Calculated properties

Within SevenNet-l3i5 (machine-learned potential), Ta<sub>2</sub>VMoC<sub>4</sub> (space group R3m, #160) is found to have a G<sub>Hill</sub> of 109.0 GPa, a Young's modulus E in the Hill approximation of 292.7 GPa, a stiffness matrix element C11 of 459.1 GPa, a stiffness matrix element C12 of 224.6 GPa, a stiffness matrix element C13 of 246.4 GPa and a stiffness matrix element C33 of 440.2 GPa. LuTaO4 (space group C2/m) was studied in PBEsol, where its G<sub>Hill</sub> equals 46.08 GPa, its Young's modulus E in the Hill approximation equals 126.4 GPa, its ν (Hill average) equals 0.371, its longitudinal acoustic velocity (polycrystalline average) equals 5.328 km s⁻¹ and its isotropic aggregate V<sub>S</sub> equals 2.409 km s⁻¹. Within SevenNet-0 (machine-learned potential), CaCdSi<sub>2</sub>N<sub>4</sub> (space group I-4, #82) is found to have a G<sub>Hill</sub> of 62.59 GPa, a Young's modulus E in the Hill approximation of 164.1 GPa, a stiffness matrix element C11 of 283.2 GPa, a stiffness matrix element C12 of 95.72 GPa, a stiffness matrix element C13 of 125.8 GPa and a stiffness matrix element C33 of 135.3 GPa. Within MACE-MPA-0 (machine-learned potential), AlPOS3 (space group #1) is found to have a G<sub>Hill</sub> of 16.83 GPa, a Young's modulus E in the Hill approximation of 40.81 GPa, a ν (Hill average) of 0.212, a longitudinal acoustic velocity (polycrystalline average) of 4.608 km s⁻¹, an isotropic aggregate V<sub>S</sub> of 2.785 km s⁻¹ and an elastic Debye temperature θ<sub>D</sub> of 328.6 K. Au<sub>2</sub>AgZn (space group P4/mmm, #123) was studied in MACE-MPA-0 (machine-learned potential), where its G<sub>Hill</sub> equals 19.57 GPa, its Young's modulus E in the Hill approximation equals 55.26 GPa, its stiffness matrix element C11 equals 113.8 GPa, its stiffness matrix element C12 equals 95.75 GPa, its stiffness matrix element C13 equals 101.9 GPa and its stiffness matrix element C33 equals 114.0 GPa. Within MACE-MPA-0 (machine-learned potential), MgPt<sub>2</sub>Al (space group I4/mmm, #139) is found to have a G<sub>Hill</sub> of 57.13 GPa, a Young's modulus E in the Hill approximation of 153.2 GPa, a stiffness matrix element C11 of 226.7 GPa, a stiffness matrix element C12 of 109.9 GPa, a stiffness matrix element C13 of 143.0 GPa and a stiffness matrix element C33 of 203.6 GPa. Within PBEsol, AgCuAl<sub>2</sub>S<sub>2</sub>Te<sub>2</sub> (space group C2, #5) is found to have a G<sub>Hill</sub> of 22.21 GPa, a Young's modulus E in the Hill approximation of 59.71 GPa, a ν (Hill average) of 0.344, a longitudinal acoustic velocity (polycrystalline average) of 4.405 km s⁻¹ and an isotropic aggregate V<sub>S</sub> of 2.147 km s⁻¹. quaternary Heusler MnCoNiAl was studied in PET-OMat-S (machine-learned potential), where its G<sub>Hill</sub> equals 81.00 GPa, its Young's modulus E in the Hill approximation equals 209.2 GPa, its stiffness matrix element C11 equals 216.8 GPa, its stiffness matrix element C12 equals 142.5 GPa, its stiffness matrix element C44 equals 135.5 GPa and its ν (Hill average) equals 0.291. Within LDA, SrOs<sub>2</sub>O<sub>6</sub> (space group P-31m, #162) is found to have a G<sub>Hill</sub> of 36.37 GPa, a Young's modulus E in the Hill approximation of 98.08 GPa, a stiffness matrix element C11 of 226.6 GPa, a stiffness matrix element C12 of 161.6 GPa, a stiffness matrix element C13 of 73.14 GPa and a stiffness matrix element C33 of 88.50 GPa. Within r2SCAN, scheelite-type yttrium orthovanadate is found to have a G<sub>Hill</sub> of 64.06 GPa, a Young's modulus E in the Hill approximation of 169.0 GPa, a ΔE relative to I41/amd of 21.92 meV atom⁻¹, a ν (Hill average) of 0.319 and a longitudinal acoustic velocity (polycrystalline average) of 7.105 km s⁻¹. In the lab, YVO4 (I41/amd) shows a Young's modulus of 133 GPa and a Poisson's ratio of 0.33 (single crystal, Nd-doped). CuPbGeAs<sub>3</sub> (space group P1, #1) was studied in MACE-MPA-0 (machine-learned potential), where its G<sub>Hill</sub> equals 14.47 GPa, its Young's modulus E in the Hill approximation equals 39.61 GPa, its highest zone-center phonon frequency of the computed cell equals 235.5 cm⁻¹, its mixing enthalpy with respect to Cc CuGe<sub>2</sub>As<sub>3</sub> and Cc CuPb<sub>2</sub>As<sub>3</sub> equals 3.158 meV atom⁻¹, its ν (Hill average) equals 0.369 and its longitudinal acoustic velocity (polycrystalline average) equals 3.346 km s⁻¹. Within PET-OMAD-S (machine-learned potential), aluminum monoxycarbide (space group P-4m2, #115) is found to have a G<sub>Hill</sub> of 64.32 GPa, a Young's modulus E in the Hill approximation of 167.1 GPa, a stiffness matrix element C11 of 295.6 GPa, a stiffness matrix element C12 of 111.4 GPa, a stiffness matrix element C13 of 134.1 GPa and a stiffness matrix element C33 of 118.6 GPa. Within PET-MAD-S 1.6 (machine-learned potential), RuCuAl4 (space group P4/mcc) (remark: doubtful) is found to have a G<sub>Hill</sub> of 62.86 GPa, a Young's modulus E in the Hill approximation of 159.5 GPa, a stiffness matrix element C11 of 181.8 GPa, a stiffness matrix element C12 of 85.25 GPa, a stiffness matrix element C13 of 60.48 GPa and a stiffness matrix element C33 of 263.4 GPa. Within PET-OMat-S (machine-learned potential), La<sub>2</sub>GaAl<sub>2</sub>Ge (space group P-6m2, #187) is found to have a G<sub>Hill</sub> of 53.06 GPa, a Young's modulus E in the Hill approximation of 126.1 GPa, a stiffness matrix element C11 of 144.8 GPa, a stiffness matrix element C12 of 41.47 GPa, a stiffness matrix element C13 of 34.55 GPa and a stiffness matrix element C33 of 104.1 GPa. IrRhPt<sub>10</sub> (space group C2/m, #12) was studied in PET-OMAD-S (machine-learned potential), where its G<sub>Hill</sub> equals 75.32 GPa, its Young's modulus E in the Hill approximation equals 207.4 GPa, its highest zone-center phonon frequency of the computed cell equals 210.8 cm⁻¹, its mixing enthalpy with respect to Cmmm RhPt<sub>5</sub> and Cmmm IrPt<sub>5</sub> equals -1.396 meV atom⁻¹, its ν (Hill average) equals 0.377 and its longitudinal acoustic velocity (polycrystalline average) equals 4.260 km s⁻¹. AgCu<sub>2</sub>I<sub>4</sub> (space group I-4, #82) was studied in PET-OMat-S (machine-learned potential), where its G<sub>Hill</sub> equals 6.49 GPa, its Young's modulus E in the Hill approximation equals 17.19 GPa, its stiffness matrix element C11 equals 21.07 GPa, its stiffness matrix element C12 equals 13.59 GPa, its stiffness matrix element C13 equals 14.07 GPa and its stiffness matrix element C33 equals 22.29 GPa. Cu<sub>2</sub>CdTiS<sub>4</sub> (space group I-42m, #121) was studied in PET-MAD-S 1.6 (machine-learned potential), where its G<sub>Hill</sub> equals 18.46 GPa, its Young's modulus E in the Hill approximation equals 51.37 GPa, its stiffness matrix element C11 equals 93.84 GPa, its stiffness matrix element C12 equals 74.13 GPa, its stiffness matrix element C13 equals 69.90 GPa and its stiffness matrix element C33 equals 93.03 GPa. Within PET-OMat-S (machine-learned potential), CsReCl6 (space group R-3) is found to have a G<sub>Hill</sub> of 2.58 GPa, a Young's modulus E in the Hill approximation of 6.81 GPa, a stiffness matrix element C11 of 8.54 GPa, a stiffness matrix element C12 of 3.92 GPa, a stiffness matrix element C13 of 3.72 GPa and a stiffness matrix element C33 of 19.70 GPa. Al<sub>4</sub>PNSb<sub>2</sub> (space group P-4m2, #115) was studied in HSE06, where its G<sub>Hill</sub> equals 42.76 GPa, its Young's modulus E in the Hill approximation equals 108.8 GPa, its stiffness matrix element C11 equals 150.5 GPa, its stiffness matrix element C12 equals 45.64 GPa, its stiffness matrix element C13 equals 56.49 GPa and its stiffness matrix element C33 equals 104.6 GPa. Within MACE-MPA-0 (machine-learned potential), BeCu2SnTe4 (space group I-4) is found to have a G<sub>Hill</sub> of 21.57 GPa, a Young's modulus E in the Hill approximation of 56.30 GPa, a stiffness matrix element C11 of 65.64 GPa, a stiffness matrix element C12 of 38.09 GPa, a stiffness matrix element C13 of 39.27 GPa and a stiffness matrix element C33 of 68.42 GPa. Within PBEsol, Hg2Zn3Se4Te (space group R3m) is found to have a G<sub>Hill</sub> of 19.77 GPa, a Young's modulus E in the Hill approximation of 52.96 GPa, a stiffness matrix element C11 of 83.67 GPa, a stiffness matrix element C12 of 39.77 GPa, a stiffness matrix element C13 of 37.59 GPa and a stiffness matrix element C33 of 98.42 GPa. Within PET-OMAD-S (machine-learned potential), TiAgInSn (space group Pmmm) is found to have a G<sub>Hill</sub> of 32.67 GPa, a Young's modulus E in the Hill approximation of 87.48 GPa, a ν (Hill average) of 0.339, a longitudinal acoustic velocity (polycrystalline average) of 3.974 km s⁻¹, an isotropic aggregate V<sub>S</sub> of 1.961 km s⁻¹ and an elastic Debye temperature θ<sub>D</sub> of 245.5 K. Within MACE-MPA-0 (machine-learned potential), Y<sub>2</sub>Pd<sub>2</sub>Ge (space group Immm, #71) is found to have a G<sub>Hill</sub> of 29.20 GPa, a Young's modulus E in the Hill approximation of 79.08 GPa, a ν (Hill average) of 0.354, a longitudinal acoustic velocity (polycrystalline average) of 4.196 km s⁻¹, an isotropic aggregate V<sub>S</sub> of 1.996 km s⁻¹ and an elastic Debye temperature θ<sub>D</sub> of 242.3 K. GaAl<sub>2</sub>P<sub>2</sub>Sb (space group Imm2, #44) was studied in PET-OMAD-S (machine-learned potential), where its G<sub>Hill</sub> equals 34.99 GPa, its Young's modulus E in the Hill approximation equals 89.92 GPa, its ν (Hill average) equals 0.285, its hardness (Vickers, empirical estimate) equals 5.284 GPa, its longitudinal acoustic velocity (polycrystalline average) equals 5.594 km s⁻¹ and its isotropic aggregate V<sub>S</sub> equals 3.068 km s⁻¹.